Computed values

## amorphous mixed oxide of indium, gallium and zinc in the atomic proportions 3:1:2, O atom (bonded to 3 In and 1 Ga at 1.97 to 2.18 Å), defect-free, melt-quenched sample 6
HSE06 on r2SCAN geometries results
remark: such values missed their lab check; a learned potential made the glass
¹⁷O quadrupole coupling constant (C_Q): -1.43 MHz

## Zr2Ni7 (C2/m), r2SCAN structure, axes a < c < b
PBEsol + Boltzmann transport with a constant mean free path results
remark: the same calculation in r2SCAN missed its lab check
ordinary Hall effect (OHE) coefficient averaged over orientations at 295 K (weak field, negative for electrons): 1.11 ×10⁻¹⁰ m³/C

## fcc Ag, S_Ag
RPBE results
remark: the same calculation in PBEsol missed its lab check
elastic dipole P, with P_ij = P δ_ij (positive for expansion of the host): 0.2 eV

## low-density amorphous InGaZnO₄ (5.24 g/cm³), O atom (bonded to 1 In and 2 Ga at 1.83 to 2.26 Å), defect-free, melt-quenched sample 6
LAK on r2SCAN geometries results
remark: such values missed their lab check; a learned potential made the glass
¹⁷O quadrupole coupling constant (C_Q): 4.88 MHz

## TiN (Fm-3m), Ga on Ti's site at the coherent twin boundary through the cations on (111)
PBEsol on r2SCAN geometries results
remark: not checked against measurements
segregation energy at the site closest to the fault plane (negative = bound): 0.735 eV
E_seg at the most stable site near the fault, negative for binding: -0.105 eV

## electron-induced dipolar dissociation of gaseous AsH₂(SH) into AsH₂⁺ and SH⁻
r2SCAN-D4//ωB97X-D3(BJ) results
remark: not checked against measurements
thermodynamic energy threshold E_thr at 0 K: 9.96 eV

## cubic SrTiO₃ (Pm3̄m, #221), Fᵢ
HSE06 results
remark: a lower state may be missing; the host's gap is unsure; this method missed its lab check
transition level (+/−) above E_v: 2.13 eV
transition level (+/−) below E_c: 1.20 eV

## Al₂O₃ (R3̄c, #167), corundum-type, isotropic in-plane tensile strain in (101̄0), zero stress normal to the plane
r2SCAN results
energy relative to the unstrained crystal at 0.8% in-plane biaxial strain: 1.8 meV per atom
energy relative to the unstrained crystal at 2% in-plane biaxial strain: 11.1 meV per atom
energy relative to the unstrained crystal at 4% in-plane biaxial strain: 42.6 meV per atom
energy relative to the unstrained crystal at 6% in-plane biaxial strain: 91.8 meV per atom
energy relative to the unstrained crystal at 8% in-plane biaxial strain: 155.4 meV per atom

## reaction Al(CH3CH(CH2)CH3)2(CH3)* → Al(CH3CH(CH2)CH3)(CH3)* + CH3CH(CH2)CH3* on Al-terminated Al3Ta(110)
rev-vdW-DF2 results
remark: the saddle has no imaginary mode on a rigid slab; the path may not begin at the reactant's pose
d_TS(Al-C), breaking bond: 2.26 Å
net charge on the adsorbate at the saddle point (Bader partitioning): -0.63 e
ΔZPE‡ (forward): 0.00 eV

## polar orthorhombic (Pca21) Hf0.5Zr0.5O2 with Sc on 6.25% of the cation sites and compensating vacancies on 1.56% of the O sites, (001) film at 0% biaxial strain, one quasi-random Hf15Zr15Sc2O63 cell
r2SCAN results
remark: not checked against measurements
mean static relative permittivity at constant strain: 23.3
low-frequency dielectric constant along the growth direction at constant strain: 25.0
average high-frequency dielectric constant ε_∞: 4.83
ε_11^S (static, a = long axis): 20.3
strain-clamped static dielectric constant ε_bb: 24.8
ε_33^S (static, polar axis c): 25.0

## ionizing electron–RuBr(CO)₄ collision in the gas phase that yields the RuBr(CO)₃ cation, a neutral CO fragment and 2 free electrons
PBE0-D3(BJ)//ωB97X-D3(BJ) results
remark: not checked against measurements
thermodynamic energy threshold E_thr at 0 K: 9.15 eV

## amorphous Ga-Zn-O with Ga:Zn = 1:2, O atom (bonded to 2 Ga and 1 Zn; 2.70 Å from the defect) at interstitial H (charge +1; as a hydroxyl; nearest metals Ga at 2.4 Å, Zn at 2.5 Å, Zn at 2.5 Å, Zn at 2.6 Å and Zn at 2.8 Å)
r2SCAN results
remark: such values missed their lab check; a learned potential made the glass; includes a lasting rearrangement of the glass
¹⁷O quadrupole coupling constant (C_Q): 4.20 MHz
asymmetry parameter η of the electric field gradient tensor: 0.31

## anatase (TiO₂), N_O, charge 0, spin 1/2, about C2v symmetry, nucleus: O with 3 Ti at 1.91 to 1.97 Å, 3.83 Å from the atom with the most spin, mean of 2 alike
HSE06 results
remark: this charge is never the stable one
¹⁷O A-tensor eigenvalue of smallest magnitude: 1.46 MHz
principal component of A(¹⁷O) with the second-largest magnitude: 1.73 MHz
¹⁷O principal hyperfine coupling constant (largest in magnitude): 2.42 MHz
core spin-polarisation contribution to A_iso(¹⁷O): -0.02 MHz

## zinc-blende GaAs (F4̄3m, #216), Pb_Ga, charge +1, defect conc. 1E20 cm-3, w/o free-carrier scattering
HSE06 (partly with r2SCAN force constants) + T-matrix and Boltzmann transport results
remark: the same calculation in r2SCAN missed its lab check on dopants that give free carriers; the defect's scattering is probably a little low; from a small supercell, whose images affect the defect strongly
κ_L at 200 K: 35.2 W/m·K
κ_L at 400 K: 20.1 W/m·K
κ_L at 600 K: 14.1 W/m·K

## Si₂Ge≡Si• centre near the interface of SiO₂ on Si₀.₇₅Ge₀.₂₅(110) pseudomorphically strained to Si, 0.9 Å from interface 2 on the Si₀.₇₅Ge₀.₂₅ side
HISS results
remark: one site in one model; shallow levels aren't counted
stable charge state at the VBM of Si₀.₇₅Ge₀.₂₅: 1 e
most stable defect charge when the Fermi energy is at the bottom of the Si₀.₇₅Ge₀.₂₅ conduction band: 0.00 e

## silylation channel of the gas-phase TaCl₅ + Si₂H₆ reaction leading to Ta(SiH₃)Cl₄ + SiH₃Cl
PBE0-D3(BJ) on a saddle from the learned potential OrbMol-v2 results
remark: not checked against measurements; DFT didn't confirm this saddle
singlet transition-state energy without ZPE relative to the free reactants: 113.4 kJ/mol